[r2SCAN meta-GGA] LaIrB (space group Cmce, orthorhombic): root-mean-square Fermi velocity = 3.32 10⁵ m/s